Simulation summary

LiLuO2 (P63mc) was studied in HSE, where its volume equals 12.5 Å^3/atom.